{"formula": "half-Heusler MnPtSb(110) surface", "case": "6.6 Å thick film", "xc": "DFT (PBE)", "surface formation energy [J/m²]": 1.00}